Calculated properties

compound & symmetry & system & method & result \\
\hline
Ni7Si3 & C2/m & - & DFT (PBEsol) & density of electronic states g(E) within roughly 0.2 eV on either side of the Fermi level 0.525 states/eV per atom \\
ZrAu2 & - & thin (100)-oriented layer, thickness ~7 Å, Cu replacing the outermost Au atoms & BLYP & density of electronic states g(E) within roughly 0.2 eV on either side of the Fermi level 0.821 states/eV per atom; largest on-site spin moment 0.000 Bohr magnetons \\
ZrTi2In5 (100) surface & I4/mmm & d_slab = 10.6 Å & hybrid DFT (HSE06) & density of electronic states g(E) within roughly 0.2 eV on either side of the Fermi level 0.558 states/eV per atom \\
LaRh2NiGa4 (10-10) surface & R-3m & d_slab = 3.6 Å & DFT (PBEsol) & density of electronic states g(E) within roughly 0.2 eV on either side of the Fermi level 0.471 states/eV per atom \\
YbIn3 & Pm-3m & (111) surface, 13.2 Å film & HISS & density of electronic states g(E) within roughly 0.2 eV on either side of the Fermi level 0.468 states/eV per atom \\
LaAu2In2 & I4/mmm & - & DFT (r2SCAN) & density of electronic states g(E) within roughly 0.2 eV on either side of the Fermi level 0.499 states/eV per atom \\
CoCu3Al6 & P3m1 & (11-20) surface, 6.1 Å film & r2SCAN+rVV10 & density of electronic states g(E) within roughly 0.2 eV on either side of the Fermi level 0.383 states/eV per atom \\
CaYTeSe (11-20) surface & R3m & d_slab = 4.2 Å & DFT (r2SCAN) & density of electronic states g(E) within roughly 0.2 eV on either side of the Fermi level 0.912 states/eV per atom \\